Simulation summary

Ta on C's site in 4H-SiC [P63mc] (4H polytype, quasi-cubic (k) C site, charge +1, Ta relaxed off the site, no free-carrier scattering, 1e20 defects/cm³, averaged over directions) was studied in r2SCAN + T-matrix and Boltzmann transport (remark: this method missed its lab check on dopants that give free carriers; the defect's scattering is probably a little low), where its lattice contribution to thermal conductivity at 300 K including boundary scattering with Lb = 20 nm equals 20.7 W/mK, its lattice contribution to thermal conductivity at 300 K including boundary scattering with Lb = 100 nm equals 36.8 W/mK and its lattice contribution to thermal conductivity at 300 K including boundary scattering with Lb = 1000 nm equals 52.1 W/mK.

Within r2SCAN + T-matrix and Boltzmann transport, Hf on In's site in zinc-blende InAs [F-43m] (charge +1, no free-carrier scattering) (remark: this method missed its lab check on dopants that give free carriers; the defect's scattering is probably a little low; the host's gap nearly or wholly closes in this functional) is found to have a κ_lat(300 K) at a defect concentration of 1×10¹⁷ cm⁻³ of 24.2 W/mK, a lattice thermal conductivity at 300 K for a defect concentration of 1 × 10¹⁸ cm⁻³ of 24.0 W/mK, a κ_lat(300 K) at a defect concentration of 1×10¹⁹ cm⁻³ of 22.7 W/mK, a lattice contribution to the thermal conductivity at 300 K with 1 × 10²⁰ defects per cm³ of 16.2 W/mK and a κph (T = 300 K, n_def = 1 × 10²¹ cm⁻³) of 7.43 W/mK.

Within HSE06 (partly with r2SCAN force constants) + T-matrix and Boltzmann transport, a Fe-for-Al substitution (Fe_{Al}) in w-AlN (defect conc. 1E20/cm³, zero charge, 5 unpaired e⁻) (remark: the same calculation in r2SCAN missed its lab check; leaves out scattering by the defect's spin or reorientation) is found to have a κL (⊥ c, 300 K) of 202 W/mK and a c-axis lattice thermal conductivity κL at 300 K of 195 W/mK.

Within HSE06 (partly with r2SCAN force constants) + T-matrix and Boltzmann transport, I on C's site in C [Fd-3m] (charge +1, no free-carrier scattering, 1e20 defects/cm³) (remark: the same calculation in r2SCAN missed its lab check on dopants that give free carriers; from a small supercell, whose images affect the defect strongly; the force constants are rough) is found to have a lattice thermal conductivity at 300 K with defect scattering from the mass difference only of 558 W/mK and a lattice thermal conductivity at 300 K with defect scattering from force-constant changes only of 529 W/mK.

Within HSE06 (partly with r2SCAN force constants) + T-matrix and Boltzmann transport, a Co-for-In substitution (Co_{In}) in ZB InP (defect density 1e20 cm-3, -1 charge state, 3 unpaired spins, electron-phonon scattering not included) (remark: the same calculation in r2SCAN missed its lab check on dopants that give free carriers; the defect's scattering is probably a little low; leaves out scattering by the defect's spin or reorientation) is found to have a lattice contribution to thermal conductivity at 300 K including boundary scattering with Lb = 20 nm of 4.12 W/mK, a lattice contribution to thermal conductivity at 300 K including boundary scattering with Lb = 100 nm of 10.0 W/mK and a lattice contribution to thermal conductivity at 300 K including boundary scattering with Lb = 1000 nm of 23.5 W/mK.

A Nb-for-In substitution (Nb_{In}) in GaInZnO4 [R3m] (ordered structure, charge state +2, phonon-carrier scattering neglected, defect concentration 1×10²⁰ cm⁻³, directionally averaged) was studied in HSE06 (partly with r2SCAN force constants) + T-matrix and Boltzmann transport (remark: the same calculation in r2SCAN missed its lab check on dopants that give free carriers; the defect's scattering is probably a little low; the change in the bonds probably reaches beyond the atoms calculated; the real, disordered material conducts heat much less well), where its lattice thermal conductivity at 300 K with defect scattering from force-constant changes only equals 20.0 W/mK.

Within PBEsol (partly with r2SCAN force constants) + T-matrix and Boltzmann transport, an As-for-O substitution (As_{O}) in alpha-Al2O3 (charge state +5, off-site As (interstitial–vacancy-like), free-carrier scattering neglected, defect concentration 1×10²⁰ cm⁻³, directionally averaged) (remark: the same calculation in r2SCAN missed its lab check on dopants that give free carriers; rough, as an atom is too loosely held to be harmonic) is found to have a lattice thermal conductivity at 300 K with defect scattering from the mass difference only of 30.5 W/mK.